DFT results

According to HSE, the Sc_{Ce}–V_{O} pair in ceria (CeO2) (remark: a lower state of Sc_Ce–v_O(0) may be missing; a lower state of v_O(+1) may be missing) has a binding energy Eb for Sc_{Ce} (q = -1) + V_{O} (q = +1) ⇌ (Sc_{Ce}–V_{O}) (q = 0) (positive if bound) of 0.73 eV.

According to r²SCAN, the Se_{S}–H_{i} pair in 2H-MoS2 in P63/mmc has a binding energy Eb for Se_{S} (q = 0) + H_{i} (q = +1) ⇌ (Se_{S}–H_{i}) (q = +1) (positive if bound) of 0.06 eV, a binding energy Eb for Se_{S} (q = 0) + H_{i} (q = 0) ⇌ (Se_{S}–H_{i}) (q = 0) (positive if bound) of 0.00 eV and a binding energy Eb for Se_{S} (q = 0) + H_{i} (q = -1) ⇌ (Se_{S}–H_{i}) (q = -1) (positive if bound) of 0.03 eV.

At the r²SCAN level, the Mg_{Al}–Zr_{Al} pair in alpha-Al2O3 in R-3c shows a binding energy Eb for Mg_{Al} (q = -1) + Zr_{Al} (q = +1) ⇌ (Mg_{Al}–Zr_{Al}) (q = 0) (positive if bound) of 0.57 eV, a binding energy Eb for Mg_{Al} (q = -1) + Zr_{Al} (q = 0) ⇌ (Mg_{Al}–Zr_{Al}) (q = -1) (positive if bound) of 0.14 eV and a binding energy Eb for Mg_{Al} (q = -1) + Zr_{Al} (q = -1) ⇌ (Mg_{Al}–Zr_{Al}) (q = -2) (positive if bound) of -0.42 eV.

At the r²SCAN level, the As_{N}–V_{Ga} pair in alpha-GaN (remark: As_N–v_Ga(0) can rearrange into a lower defect; As_N–v_Ga can rearrange into a lower defect) shows a binding energy Eb for As_{N} (q = 0) + V_{Ga} (q = 0) ⇌ (As_{N}–V_{Ga}) (q = 0) (positive if bound) of 3.71 eV.